First-principles data

ordered Ta0.5Nb0.5S2 [I41md]; HSE; DOS near EF (about ±0.4 eV): 0.398 states/eV per atom
CrIrGa2 [Fm-3m], Rh substituting for Ir, 1 in 8; GGA-PBEsol; substitutional energy: -0.3 eV